| Formula | Symmetry | Theory | Remark | Enthalpy of mixing ΔH_mix from the Immm end members Sn3SeTe2 and Sn3SeS2 [meV atom⁻¹] |
|---|---|---|---|---|
| Sn3SeTeS | C2 | PET-MAD-S 1.6 (machine-learned potential) | doubtful: the cell and its end members may not have kept one structure | 19.79 |